Calculated properties

| compound | space group | system | method | remark | result | experiment |
|---|---|---|---|---|---|---|
| orthorhombic intermetallic Pt3Ni3Mg2 | No. 47 | - | optB86b-vdW+SOC | - | magnetic moment 0.22 μB/atom | - |
| Au2GaPb2 | Cmc21 | - | HSEsol | - | volume 24.8 Å³/atom | - |
| trigonal SnW3S3Se5 | No. 156 | - | HSE06+D3(BJ) | doubtful: it includes the strain energy of another functional's geometry | formation energy -0.52 eV/atom | - |
| Sr4GeSeBr2 | P2/m | - | r²SCAN+D3(BJ) | - | volume 33.0 Å³/atom | - |
| Hg2Zn4S2Te3Se | Cm | - | r2SCAN | - | lattice constant a 22.04 Å; lattice constant b 4.214 Å; lattice constant c 7.283 Å; density 6.181 g/cm³; mean distance to the nearest neighbour 2.486 Å; β of the conventional cell 109.2 ° | - |
| orthorhombic intermetallic CdSnBi2 | No. 59 | - | PBEsol | - | density of states within about 0.2 eV of the Fermi level 0.489 states/eV per atom | - |
| triclinic C8H6N2O2Se4 | No. 2 | - | rVV10 | - | hole mass (harmonic mean over directions) 0.399 m_e | - |
| Nb3Ir2 | P4/mmm | on the lattice of V3Ir2 | r2SCAN | doubtful | density of states within about 0.2 eV of the Fermi level 0.728 states/eV per atom | - |
| tetragonal intermetallic Pt5Ni2 | No. 139 | +1.5% uniaxial strain along [110], other dimensions held | HISS | doubtful: the cells may be in different spin or electronic states, so their differences needn't come from the stated change | magnetic moment 0.59 μB/atom | - |
| trigonal calcium copper arsenide (CaCu5As4) | No. 164 | - | r2SCAN | - | density of states within about 0.2 eV of the Fermi level 0.450 states/eV per atom | - |
| tetragonal ZnGa2GeN4 | No. 121 | - | HSE06 | - | volume 11.4 Å³/atom | - |
| trigonal lead magnesium sulfide (PbMgS2) | No. 156 | at 2 GPa | LDA | - | calculated band gap 0.94 eV | - |
| trigonal lead nickel bromide (PbNi2Br6) | No. 162 | - | r²SCAN+rVV10 | - | volume 27.8 Å³/atom | - |
| tetragonal SrTiO3 | - | - | HSE06+BSE | - | binding energy of the lowest direct exciton 0.388 eV; refractive index at 589 nm with excitons 2.492 | SrTiO3 (Pm-3m): refractive index 2.409 (single crystal, at 589 nm) |
| tetragonal intermetallic Sc2ZrTiCo4 | No. 123 | +3.6% biaxial strain in the (100) plane, other dimensions held | BEEF-vdW | - | density of states within about 0.2 eV of the Fermi level 0.489 states/eV per atom; spin polarisation near the Fermi level 57.39 %; largest spin moment on one atom 1.008 μB | - |
| Sr2LaTaO6 | C2/m | - | MACE-MPA-0 (machine-learned potential) | without LO-TO splitting | highest zone-center phonon 728 cm-1 | - |
| orthorhombic intermetallic CePtGa2 | No. 63 | - | PET-OMat-S (machine-learned potential) | - | bulk modulus 95 GPa | - |
| orthorhombic intermetallic Pt5Cd | No. 65 | - | LDA | - | density of states within about 0.2 eV of the Fermi level 0.973 states/eV per atom | - |
| W5TiN6 | P3m1 | - | MACE-MPA-0 (machine-learned potential) | - | lowest optical phonon at the zone centre (negative if imaginary) 30.74 cm⁻¹ | - |
| rhombohedral intermetallic WRu2Co | No. 166 | on the lattice of WMo2Co | PBEsol | - | magnetic moment 0.52 μB/atom | - |
| Hf2Mo2C3 | R-3m | - | PBEsol | - | density of states within about 0.2 eV of the Fermi level 0.472 states/eV per atom | - |
| orthorhombic intermetallic TaIr2 | No. 65 | - | vdW-DF2 | doubtful: it includes the strain energy of another functional's geometry | formation energy -0.55 eV/atom | - |
| tetragonal Mn2Ir2Co2GaSi | No. 115 | - | MS-B86bl | - | density of states within about 0.2 eV of the Fermi level 0.355 states/eV per atom; spin polarisation near the Fermi level 92.71 %; largest spin moment on one atom 3.360 μB | - |
| tetragonal K2MoOCl5 | No. 107 | -2% uniaxial strain along [100] | WC | - | largest spin moment on one atom 0.818 μB | - |
| cubic intermetallic TaPt3 | No. 221 | +1% biaxial strain in the (110) plane | r2SCAN | - | density of states within about 0.2 eV of the Fermi level 1.208 states/eV per atom; mean Fermi velocity 2.595 10⁵ m/s; energy relative to the unstrained cell 3.304 meV/atom; mean in-plane stress, positive in tension 3.470 GPa | - |
| orthorhombic cadmium mercury telluride (Cd3HgTe4) | No. 25 | - | PBEsol | - | volume 34.3 Å³/atom | - |
| monoclinic ScSeF | No. 12 | - | SCAN+rVV10 | - | volume 17.8 Å³/atom | - |
| Ba2HfBiO6 | P-1 | -2.4% biaxial strain in the (010) plane | r2SCAN | - | volume 15.1 Å³/atom | - |
| cubic Mg4SiGeO8 | No. 216 | -0.75% biaxial strain in the (001) plane | r2SCAN | - | energy relative to the unstrained cell 1.383 meV/atom; mean in-plane stress, positive in tension -2.748 GPa | - |
| Al3S2 | R-3m | - | MACE-MPA-0 (machine-learned potential) | without LO-TO splitting | highest zone-center phonon 301 cm-1 | - |
| monoclinic C20H8Cl4N2 | No. 14 | at 4 GPa | HLE16 | - | calculated smallest direct gap 0.493 eV | - |
| orthorhombic C8H10 | No. 61 | - | r²SCAN+D3(BJ) | - | calculated band gap 5.92 eV | - |